Simulation summary

amorphous InGaZnO4 (cooled at 270 K/ps), O atom (bonded to 1 In, 1 Ga and 2 Zn at 1.94 to 2.25 Å), defect-free, quenched sample 2 | r2SCAN (remark: such values missed their lab check; a learned potential made the glass) | quadrupole coupling C_Q of ¹⁷O: 3.12 MHz | field-gradient asymmetry η: 0.68